According to r²SCAN, hexagonal Ni₅Mo in P6̄2m, no. 189 (pressurized to 10 GPa) has an atomic volume of 11 Å3/atom.
According to PET-OMat-S+D3(BJ) (machine-learned potential), In2GeS in Pmn21 (at 6 GPa) has an atomic volume of 20 Å3/atom.